## Cs2GeI2Br4 in I4/mmm
r²SCAN+rVV10 results
hole effective mass in the ab plane: 1.6 mₑ
hole effective mass along [001]: 0.75 mₑ